Calculated properties

Task: estimate the r2SCAN result for Zr6Ga2CN [No. 38] (SL with (m, n) = (2, 2)).
Answer: mean C–neighbor distance (6 nearest neighbors) 2.305 Å